orthorhombic LiB₃C₃N₂ in Pnma was studied in SCAN, where its net magnetization equals 0.00 μB per atom.
Within r2SCAN, V2Rh5Ga2Al in R-3m is found to have a net magnetization of 0.00 μB per atom.
Within r2SCAN, MgBe2As2 in P-3m1 is found to have a net magnetization of 0.00 μB per atom.
triclinic Mn₂As₂Se₅ in P-1 was studied in r2SCAN+rVV10, where its net magnetization equals 0.00 μB per atom.
CaMg2VO4 in R-3m was studied in r2SCAN+U, where its net magnetization equals 0.00 μB per atom.
tetragonal Al₂SnAs₂ in I4₁md was studied in r2SCAN+rVV10, where its net magnetization equals 0.00 μB per atom.
tetragonal BiFeO₄ in I4₁md was studied in r2SCAN, where its net magnetization equals 0.00 μB per atom.
Hf2TeO6 in C2/c was studied in r2SCAN+rVV10, where its net magnetization equals 0.00 μB per atom.
Within r2SCAN, hexagonal LaCo₂Cu₃ in P6/mmm is found to have a net magnetization of 0.00 μB per atom.
trigonal Ti₆Fe₇Zn₅ in P-3m1 was studied in r2SCAN, where its net magnetization equals 0.45 μB per atom.
rhombohedral YV₅Co₃ in R-3m was studied in r2SCAN (remark: the magnetic order is undecided), where its net magnetization equals 0.43 μB per atom.
Within r2SCAN, monoclinic Na₂Cd₂OTe₂ in C2/m is found to have a net magnetization of 0.00 μB per atom.